crystal & symmetry & functional & electron effective mass along c [m_e] & electron effective mass along [010] [m_e] & electron m* (∥ a) [m_e] \\
\hline
MgSe$_2$O$_5$ & Pbcn, no. 60 & r2SCAN & 0.91 & 1.2 & 2.5 \\